Calculated properties

* NaAgGa2S4 (I-42m): MACE-MPA-0 (machine-learned potential) bulk modulus 51 GPa